DFT results

Sb substituting for Si at the metastable form of the coincidence interface of Si-terminated NiSi2(111) with N-terminated TiN(111), preferred site, area per solute 0.88 nm², surface cell ratio 7:12, relative rotation 10.9°, residual TiN strain -2.8% / -2.8% / r2SCAN meta-GGA (remark: an idealized interface, with no sites tried inside the TiN; the clean interface may be only metastable) / solute-to-nearest-N distance for the Sb solute: 2.10 angstrom / solute-to-nearest-Ni distance for the Sb solute: 2.48 angstrom / solute-to-nearest-Si distance for the Sb solute: 2.81 angstrom / Bader charge of solute Sb: 0.79 e / Sb solute Voronoi volume: 16.0 Å³